DFT results

[LDA] tetragonal Co₂FeScC [P4/mmm, No. 123], V_C⁰, simulation box of 30 atoms: density of states within about 0.4 eV of the Fermi level = 0.880 states/eV per atom, spin polarisation near the Fermi level = -39.58 %, net spin moment of the cell = 9.992 μB, largest spin moment on one atom = 1.904 μB
[PBEsol] rhombohedral CuAuRh₂Mg₄ [R3̄m, No. 166], Cd_Mg (14-fold site), substituted fraction x = 1/16: substitution energy = 0.49 eV
[HSE06] cubic AgS₂ [Pa3̄, No. 205], (0 0 1) surface plane, d_slab = 9.2 Å: calculated band gap = 0.00 eV
[r2SCAN] Cu6InGa [P-6m2], neutral Cu vacancy (site 1 of 2), 24-atom cell: density of states within about 0.4 eV of the Fermi level = 0.312 states/eV per atom